Task: estimate the DFT (r2SCAN) result for the 10 O atoms (those within 4 Å of the defect) at an O vacancy holding one H (charge +1; as H on metal; the missing O was bonded to 2 In and 1 Ga; nearest metals Ga at 1.7 Å, In at 2.1 Å, Zn at 3.3 Å, In at 3.4 Å and In at 3.6 Å) in amorphous InGaZnO4 with a low mass density of 4.75 g cm⁻³ (remark: not checked against measurements; a learned potential made the glass; includes a lasting rearrangement of the glass; without the cell's charged background, about 0.2 eV higher per unit of positive charge).
Answer: mean initial-state ΔEB(O 1s) relative to the same atoms with no defect 0.15 eV